Calculated properties

Crystal	Functional	Smallest bond length between N of the adsorbate and Cu of the surface [Å]	Smallest bond length between O of the adsorbate and Cu of the surface [Å]	Longest C-H bond length in the adsorbate [Å]	Longest C-N bond length in the adsorbate [Å]	Length of the C–O bond in the adsorbed state [Å]
CH3NCHO/Cu(111) adsorption system	rev-vdW-DF2	1.97	1.97	1.11	1.46	1.27